First-principles data

HSE06+D3 run on HgGaTeI [P3m1, trigonal], two-dimensional structure, 2-layer stack (remark: doubtful) finished: E_vac − E_VBM = 5.32 eV
TM run on CaO2 [C2/c], (010) surface, 5.3 Å film finished: E_vac − E_VBM = 3.07 eV
rVV10 run on NaSrAs(110) surface [F4̄3m, cubic], 15.1 Å thin film finished: E_vac − E_VBM = 3.77 eV
r²SCAN+D3(BJ) run on Hf₂TiS₂Se₄ [C2/m, monoclinic], two-dimensional structure, 1 layer thick finished: cleavage energy = 0.36 J m-2
GGA-PBEsol run on ordered Ga₀.₂₅Al₀.₇₅P₀.₅As₀.₅ [R3m, rhombohedral], neutral fluorine interstitial defect, pure-element reservoirs, 32-atom supercell finished: formation energy = -2.06 eV
PET-OMat-S (machine-learned potential) run on TiNi₃Si₄ [Pmc2₁, orthorhombic] finished: K_0 = 150 GPa
r²SCAN run on Nb₂AlC MAX phase [P6₃/mmc, hexagonal], cadmium-for-aluminum substitution, 1/8 substitution finished: ΔE_sub = 1.12 eV
HSE run on Pt₂CuZn(100) surface [I4/mmm, tetragonal], 7.9 Å thin film finished: work function Φ = 4.90 eV
BLYP run on Cd6S4TeSe [C2] (remark: doubtful: it includes the strain energy of another functional's geometry) finished: ΔH_mix relative to Cd₃S₂Se (C2/c) and Cd₃S₂Te (C2/c) = 1.032 meV atom⁻¹
GGA-PBEsol run on In₃GaAl₂Sb₆ [P2, monoclinic], mercury-for-indium substitution (site 1 of 2), 1/6 substitution finished: ΔE_sub = 0.64 eV
EAM (force field) run on TiPtCo2 [P21/m] finished: K_0 = 177 GPa
rVV10 run on InSb3S2Te4 [P1], sheet, 2 layers finished: cleavage energy = 0.40 J m-2
LDA run on SrNiSiN [P4/nmm, tetragonal], arsenic-for-nitrogen substitution, 1/8 substitution finished: mean density of states in a window of roughly ±0.4 eV centred on E_F = 0.377 states/eV per atom
HSE run on Ti4TaN4 [I4/m], (100) surface, 13.3 Å film finished: work function Φ = 2.83 eV
HSE run on Ru5Ni [R32], (10-10) surface, 4.0 Å film (remark: doubtful: it includes the strain energy of another functional's geometry) finished: surface formation energy = 3.13 J m-2
LDA (VWN) run on B19 WIr [Pmma], (001) surface, 14.4 Å film (remark: doubtful: it includes the strain energy of another functional's geometry) finished: surface formation energy = 2.98 J m-2